First-principles data

When the (010) surface of Cs2ZnSi (space group Cmcm) (15.5 Å film) is calculated with GGA-PBEsol, the electron affinity is 0.54 eV.